{"formula": "GaN", "case": "molybdenum at an interstitial site, charge +2, spin 1, about Cs symmetry, nucleus: Ga with 4 N at 1.94 to 1.96 Å, 3.68 Å from the atom with the most spin, mean of 2 alike", "xc": "PBEsol on HSE06 geometries", "e²qQ/h for ⁶⁹Ga [MHz]": 6.30, "Voronoi spin population of the atom [electrons]": 0.009}
{"formula": "beta-Ga₂O₃", "sg": "C2/m", "case": "hydrogen-zinc pair (Hᵢ–Zn_Ga), charge +1, spin 1/2, on the Ga site with 4 O at a mean 1.84 Å, about C1 symmetry, nucleus: Ga with 4 O at 1.82 to 1.87 Å, 3.25 Å from the atom with the most spin", "xc": "HSE", "e²qQ/h for ⁶⁹Ga [MHz]": 19.9, "quadrupole asymmetry parameter": 0.80, "Voronoi spin population of the atom [electrons]": -0.003, "s-orbital spin population in the atom's PAW sphere [electrons]": -0.001, "local p-channel spin population (PAW-sphere projection) [electrons]": -0.002, "d-projected spin magnetization within the atom's PAW sphere [electrons]": 0.001}
{"formula": "monoclinic ZrO2", "sg": "P21/c", "case": "Ga on Zr's site next to Nb on Zr's site, charge -1, spin 1/2, about C1 symmetry, nucleus: Ga with 5 O at 1.93 to 2.09 Å, part of the defect, 3.15 Å from the atom with the most spin", "xc": "HSE", "remark": "the sign means little, as η is near 1", "e²qQ/h for ⁶⁹Ga [MHz]": 15.1, "quadrupole asymmetry parameter": 0.92}
{"formula": "bixbyite In2O3", "sg": "Ia-3", "case": "Ga on In's site next to Mo on In's site, charge +1, spin 1, on the In site with 6 O at a mean 2.18 Å and the In site with 6 O at a mean 2.19 Å, about C1 symmetry, nucleus: Ga with 6 O at 2.00 to 2.24 Å, part of the defect, 3.35 Å from the atom with the most spin", "xc": "HSE", "e²qQ/h for ⁶⁹Ga [MHz]": 18.4, "quadrupole asymmetry parameter": 0.34, "Voronoi spin population of the atom [electrons]": 0.009, "s-orbital spin population in the atom's PAW sphere [electrons]": 0.006, "local p-channel spin population (PAW-sphere projection) [electrons]": 0.003}